Computed values

rev-vdW-DF2 gives L10 CuAu (-3% biaxial strain in the (100) plane) (remark: doubtful) a strain energy Es of 7.888 meV/atom.
PET-MAD-S 1.6 (machine-learned potential) predicts that CdHg3Mg4S2Se6 in Cm (+2% uniaxial strain along [010]) has a strain energy Es of 1.473 meV/atom and an applied uniaxial stress (σ > 0 for tension) of 0.864 GPa.
MACE-MPA-0 (machine-learned potential) predicts that α-Sr2VO4 in I4/mmm (-1% biaxial strain in the (100) plane) has a strain energy Es of 1.558 meV/atom and a half-trace of the in-plane stress tensor (compression negative) of -1.834 GPa.
PET-OMAD-S (machine-learned potential) predicts that Na3Ba3Sb2Bi in P-62m, hexagonal (+3.6% shear strain between [11-20] and [0001]) has a strain energy Es of 3.044 meV/atom and a shear stress σs of 0.785 GPa.
EAM (force field) gives Au4Ti in Pnma, orthorhombic (+1.5% biaxial strain in the (001) plane) a strain energy Es of 3.751 meV/atom and a half-trace of the in-plane stress tensor (compression negative) of 2.324 GPa.
PET-OMat-S (machine-learned potential) gives Ga6Co5 in Immm, orthorhombic (+2% uniaxial strain along [100]) a strain energy Es of 3.107 meV/atom and an applied uniaxial stress (σ > 0 for tension) of 3.920 GPa.
PBEsol predicts that orthorhombic WO3 in Pbcn, orthorhombic (+2.4% uniaxial strain along [001]) has a strain energy Es of 2.489 meV/atom and an applied uniaxial stress (σ > 0 for tension) of 1.506 GPa.
r2SCAN+D3(BJ)-ATM gives Si2C3 in Imma (+0.8% biaxial strain in the (010) plane) a strain energy Es of 2.703 meV/atom and a half-trace of the in-plane stress tensor (compression negative) of 4.890 GPa.
r2SCAN gives Sn2Ge3SSe4 in R3m, rhombohedral (+2.4% biaxial strain in the (10-10) plane) a strain energy Es of 3.968 meV/atom and a half-trace of the in-plane stress tensor (compression negative) of 1.108 GPa.
PET-OMAD-S (machine-learned potential) predicts that rhombohedral Bi (-1% biaxial strain in the (10-10) plane) has a strain energy Es of 1.091 meV/atom and a half-trace of the in-plane stress tensor (compression negative) of -0.503 GPa.
PBEsol predicts that Ag2GeS3 in Cmc21 (-1.2% uniaxial strain along [010]) has a strain energy Es of 0.521 meV/atom and an applied uniaxial stress (σ > 0 for tension) of -0.589 GPa.
rVV10 predicts that PbSrGe2O6 in Fm-3m, cubic (-0.75% uniaxial strain along [111]) has a strain energy Es of 0.692 meV/atom and an applied uniaxial stress (σ > 0 for tension) of -2.326 GPa.